First-principles data

1. H-covered Si(001)-2×1, reaction GeH3SiH3(g) + H* → SiH3* + GeH4(g) (exchange with a surface group; the molecule's Si atom gives one of its own H atoms to the leaving group, and takes the surface's) at a surface Ge atom next to Si, 2.36 nm² cell: r2SCAN+rVV10 (remark: so low a frequency is only rough) lower bound on the imaginary barrier frequency ω‡ 125 cm-1
2. hydroxylated wurtzite ZnO(0001), with 5.6 bridging OH per nm², reaction O-ZnEt* + H2O2 → O-Zn(OEt)* + H2O (oxidant's insertion; following O-H* + ZnEt2 → O-ZnEt* + C2H6; the grafted Zn is bonded to one O and one OH of the surface), 1.08 nm² cell: r2SCAN+rVV10 (remark: other bonds change too; the polar slab has an unscreened field; the saddle covers only a later part of the step) lower-bound estimate of the transition structure's imaginary frequency 406 cm-1
3. bare rutile SnO2(110), etch step NF3(g) → 2 F (each on 1 Sn) + NF (on 1 O) (NF3 breaking its N-F bond), 1.29 nm² cell: r2SCAN+rVV10 (remark: sensitive to the slab's thickness; so low a frequency is only rough) TS imag. freq. (lower limit) 136 cm-1
4. α-cristobalite SiO2 (101) slab, Si-CH3 coverage 4.9 nm⁻², etch step (*O)3Si(CH3) + HF(g) + HF(g) → (*O)3SiF + CH4(g) + HF(g) (HF replacing CH3, with a second HF as the proton's relay), supercell cross-section 1.63 nm²: r2SCAN+rVV10 TS imag. freq. (lower limit) 1045 cm-1
5. clean AlAs(110) surface, reaction As(CH3)3(g) → As(CH3)2* + CH3* (dissociative adsorption; As(CH3)2 goes to the As atom and CH3 to the Al atom) at two bonded surface atoms (bare Al and bare As), slab area 1.36 nm² per cell: r2SCAN+rVV10 (remark: so low a frequency is only rough) lower bound on the imaginary barrier frequency ω‡ 98 cm-1
6. H/Ge(111) at a coverage of one H on every top-layer Ge atom, etch step (*Ge)GeH2F + HF(g) + H2O(g) → *GeH + GeH2F2(g) + H2O(g) (HF breaking the last Ge-Ge back bond, with H2O as the proton's relay), supercell cross-section 1.25 nm²: r2SCAN+rVV10 (remark: the saddle covers only part of the step) TS imag. freq. (lower limit) 210 cm-1
7. bixbyite-structure In2O3(111) after fluorination, 10.1 F·nm⁻², etch step *InF3 + HF(g) → *InF3-F + H (on 1 O) (HF splitting its H-F bond), at a site with one In that starts bonded to O at 2.09, O at 2.17, O at 2.29, F at 2.11, F at 2.16 and F at 2.24 Å, 1.78 nm² cell: r2SCAN+rVV10 (remark: the surface has many forms, and lower ones may exist; so low a frequency is only rough) TS imag. freq. (lower limit) 94 cm-1
8. hydroxylated β-Ga2O3(010) with 5.8 terminal and 5.8 bridging OH per nm², etch step HF(g) → F (on 1 Ga) + H (on 1 O) (HF splitting its H-F bond, starting over Ga and O), supercell cross-section 1.37 nm²: r2SCAN+rVV10 (remark: so low a frequency is only rough) TS imag. freq. (lower limit) 151 cm-1
9. clean GaP(110) surface, reaction GaCl3(g) → GaCl2* + Cl* (dissociative adsorption; GaCl2 goes to the P atom and Cl to the Ga atom) at two bonded surface atoms (bare Ga and bare P), slab area 1.25 nm² per cell: r2SCAN+rVV10 (remark: so low a frequency is only rough) lower bound on the imaginary barrier frequency ω‡ 49 cm-1